Simulation summary

## Ag→Al substitution (Ag in place of Al) at the Σ3 (111)[11̄0] symmetric tilt GB in CsCl-structure NiAl, substituting for Al 1.8 Å from the boundary plane, one solute atom per 0.57 nm²
r²SCAN results
remark: not checked against measurements
solute binding energy relative to a substitutional site in bulk NiAl, negative if bound: -0.03 eV